DFT results

Li2SiSeO6 in R3 was studied in PBE0+SOC, where its atomic volume equals 9.0 A^3/atom.
PbCdSSe in P2/m was studied in hybrid DFT (HSE06) (remark: doubtful: it includes the strain energy of another functional's geometry), where its formation energy from the elements equals -0.52 eV atom⁻¹.
Within hybrid DFT (HSE06), Gd$_{2}$Rh$_{3}$Al in R$\bar{3}$m is found to have a density of states within about 0.2 eV of the Fermi energy of 0.307 states/eV per atom, a spin polarization near the Fermi level of 18.44 %, a G$_{Hill}$ of 48.57 GPa, a Young's modulus (Voigt–Reuss–Hill average) of 129.7 GPa, an elastic tensor component C$_{11}$ of 223.8 GPa and an elastic tensor component C$_{12}$ of 61.13 GPa.
Within optPBE-vdW, ScFeAl2 in Cmcm (spins alternating (001) planes) is found to have a net magnetic moment μ of 0.00 μ_B/atom.